C6H22Br4N2Sn (P-1), at 2 GPa / r2SCAN+D3(BJ) (remark: without LO-TO splitting) / highest zone-center phonon frequency 3213 cm-1
WIr2Co (I4/mmm) / MACE-MPA-0 (machine-learned potential) (remark: without LO-TO splitting) / highest zone-center phonon frequency 189 cm-1
Hg2CaGe (Fm-3m) / HSE06 (remark: without LO-TO splitting) / highest zone-center phonon frequency 162 cm-1
InB4N5 (Imm2) / PET-MAD-S 1.6 (machine-learned potential) (remark: without LO-TO splitting) / highest zone-center phonon frequency 1146 cm-1